Calculated properties

1. Ge2C [No. 141]: DFT-r2SCAN magnetic moment per atom 0.00 Bohr magnetons per atom
2. CsIn(CO3)2 [R-3c]: PBE0 electronic band gap at the PBE0 level 6.07 eV
3. Hg3Sb2Se6 [I-43m]: r2SCAN+rVV10 E_form -0.24 eV per atom
4. VIrGe [Pnma]: DFT-r2SCAN calculated bandgap energy 0.00 eV
5. ordered Hf0.25Ti0.75Os [No. 229]: DFT-r2SCAN atomic volume 15.3 Å³ per atom
6. NaLaO2 [No. 166]: r2SCAN+rVV10 magnetic moment per atom 0.00 Bohr magnetons per atom
7. CaMgPd2 [No. 225], wavelength: 633, thickness: 10: DFT-PBEsol minimum plasma energy over polarizations 6.31 eV, Ep,mid/Ep,max of the three principal plasma energies 1, reflectance R at λ = 633 nm 66 %, LSPR quality factor −ε′/ε″ (λ = 633 nm) 1.00, lightness index L* 81, redness (a*) 2
8. PbTi(BO3)2 [R-3]: DFT-r2SCAN atomic volume 11.4 Å³ per atom
9. KAlHF3 [Cm]: r2SCAN+rVV10 magnetic moment per atom 0.00 Bohr magnetons per atom
10. NaBaH3 [Pm-3m]: DFT-r2SCAN crystallographic density Dx 3.54 g/cm3, signed distance to the hull of all other phases (positive above) 29 meV per atom, cohesive energy 2.49 eV per atom
11. CsPbBi [No. 44]: r2SCAN+rVV10 calculated bandgap energy 0.46 eV
12. K2TiOF4 [P4mm]: a switching path (energies and Berry phases in r2SCAN+rVV10) ideal switching field 1.7 MV/cm